DFT results

At the r2SCAN level, MgPtTe (F4̄3m) shows a compression modulus of 98 GPa.
According to r2SCAN, Sr5NiPd2Zn2 (Pnma) has a compression modulus of 32 GPa.